DFT results

With HSE06 hybrid DFT, we obtain for a magnesium-on-silicon substitution (Mg_Si) in 3C-SiC (F-43m, no. 216) (3C polytype, charge 0, spin 1, about C3v symmetry, nucleus: Si with 4 C at 1.89 Å, 3.43 Å from the atom with the most spin, mean of 3 alike) (remark: the isotropic part lacks core polarization) a ²⁹Si principal hyperfine coupling constant (smallest in magnitude) of 1.62 MHz, a median-magnitude eigenvalue of A(²⁹Si) of 1.99 MHz and a largest-magnitude principal component of A(²⁹Si) of 2.11 MHz.

Calculations on a nickel-on-silicon substitution (Ni_Si) in zinc blende SiGe (F-43m, no. 216) (an ordered alloy, charge -1, spin 1/2, about Cs symmetry, nucleus: Si with 4 Ge at 2.40 to 2.43 Å, 3.96 Å from the atom with the most spin, mean of 2 alike) with HSE06 hybrid DFT (remark: not the lowest state that a search found; not HSE06's ground state; the isotropic part lacks core polarization) yield a ²⁹Si principal hyperfine coupling constant (smallest in magnitude) of 5.12 MHz, a median-magnitude eigenvalue of A(²⁹Si) of 5.28 MHz and a largest-magnitude principal component of A(²⁹Si) of 10.4 MHz.

Calculations on the gold–tin complex (Au_Si–Sn_Si) in diamond cubic Si (Fd-3m, no. 227) (charge 0, spin 1/2, about Cs symmetry, nucleus: Si with 4 Si at 2.36 Å, 3.82 Å from the atom with the most spin, mean of 2 alike) with HSE06 hybrid DFT (remark: the isotropic part lacks core polarization) yield a ²⁹Si principal hyperfine coupling constant (smallest in magnitude) of -16.8 MHz, a median-magnitude eigenvalue of A(²⁹Si) of -17.4 MHz and a largest-magnitude principal component of A(²⁹Si) of -29.9 MHz.

With HSE06 hybrid DFT, we obtain for rhodium at an interstitial site (Rh_i) in β-Si3N4 (P6_3/m, no. 176) (charge 0, spin 1/2, about C1 symmetry, nucleus: Si with 4 N at 1.74 to 1.76 Å, 2.52 Å from the atom with the most spin) (remark: the isotropic part lacks core polarization) a ²⁹Si principal hyperfine coupling constant (smallest in magnitude) of 4.95 MHz, a median-magnitude eigenvalue of A(²⁹Si) of 5.20 MHz and a largest-magnitude principal component of A(²⁹Si) of 5.96 MHz.

Calculations on a rhenium-on-silicon substitution (Re_Si) in alpha-quartz SiO2 (P3_221, no. 154) (charge +1, spin 1, about C2 symmetry, nucleus: Si with 4 O at 1.59 to 1.66 Å, 3.24 Å from the atom with the most spin, mean of 2 alike) with HSE06 hybrid DFT (remark: the isotropic part lacks core polarization) yield a ²⁹Si principal hyperfine coupling constant (smallest in magnitude) of -6.70 MHz, a median-magnitude eigenvalue of A(²⁹Si) of -7.08 MHz and a largest-magnitude principal component of A(²⁹Si) of -9.97 MHz.

Calculations on Sc on Hf's site in HfSiO4 (I41/amd) (charge +1, spin 1, about C1 symmetry, nucleus: Si with 4 O at 1.60 to 1.67 Å, 3.28 Å from the atom with the most spin) with HSE06 hybrid DFT (remark: a lower, rearranged state exists; the isotropic part lacks core polarization) yield a ²⁹Si principal hyperfine coupling constant (smallest in magnitude) of 12.0 MHz, a median-magnitude eigenvalue of A(²⁹Si) of 12.7 MHz and a largest-magnitude principal component of A(²⁹Si) of 13.5 MHz.